Calculated properties

a freestanding ZrO$_{2}$ membrane with (011) faces and 8 cation layers, derived from the monoclinic P21/c polymorph (3 O replaced by 2 F apiece on each surface per 38 Å² cell) was studied in PBEsol on r²SCAN+rVV10 geometries (remark: not checked against measurements), where its surface energy per unit area (mean of both faces, relative to the crystal and free HF and H2O at 0 K) equals -0.7 J m⁻², its E$_{rel}$ w.r.t. bulk monoclinic P21/c, HF(g) and H$_{2}$O(g) at 0 K equals -217.2 meV per cation, its substitution energy per O replaced with 2 F, relative to the clean slab, with HF as reactant and H$_{2}$O as by-product (negative if exothermic) equals -1.755 eV and its magnitude of the vacuum potential step across the slab equals 0.00 eV.
Within r²SCAN on r²SCAN+rVV10 geometries, a substrate-free HfO$_{2}$ film with a thickness of 2 cation layers, cut parallel to the (100) plane of the polar Pca21 crystal (polarization along c, fluorine substituted for oxygen 2:1 on both surfaces, 2 O replaced per surface per 25 Å² cell) (remark: not checked against measurements) is found to have a surface energy per unit area (mean of both faces, relative to the crystal and free HF and H2O at 0 K) of -1.2 J m⁻², an E$_{rel}$ w.r.t. bulk monoclinic P21/c, HF(g) and H$_{2}$O(g) at 0 K of -910.9 meV per cation, a bulk energy of the parent phase with respect to monoclinic P21/c bulk of 61.7 meV per cation and a magnitude of the vacuum potential step across the slab of 0.01 eV.
a freestanding Hf$_{0.5}$Zr$_{0.5}$O$_{2}$ membrane with (100) faces and 2 cation layers, derived from the monoclinic P21/c polymorph (Hf and Zr alternating from plane to plane, clean and uncapped) was studied in LDA on r²SCAN+rVV10 geometries (remark: not checked against measurements), where its surface energy per unit area (mean of both faces) equals 1.8 J m⁻², its total energy relative to the bulk m-phase (P21/c) equals 1529.3 meV per cation and its magnitude of the vacuum potential step across the slab equals 0.00 eV.